We ran DFT-r2SCAN on tetragonal intermetallic LaAu₂Zn₂ (space group I4/mmm) (uniaxial [001] strain of +1.5%, laterally clamped) (remark: without LO-TO splitting) and found that its highest phonon wavenumber at q = 0 (without LO–TO splitting) is 156 cm⁻¹.
When orthorhombic Ca₃SSe₂ (space group Immm) is calculated with PET-OMAD-S (machine-learned potential) (remark: without LO-TO splitting), the highest phonon wavenumber at q = 0 (without LO–TO splitting) is 227 cm⁻¹.
We ran DFT (LDA) on monoclinic Sr₂SnI₆ (strontium tin iodide) (space group C2/m) (remark: without LO-TO splitting) and found that its highest phonon wavenumber at q = 0 (without LO–TO splitting) is 153 cm⁻¹.
When LiO2Cl (space group Cmcm) is calculated with PET-OMat-S+D3(BJ) (machine-learned potential) (remark: without LO-TO splitting), the highest phonon wavenumber at q = 0 (without LO–TO splitting) is 794 cm⁻¹.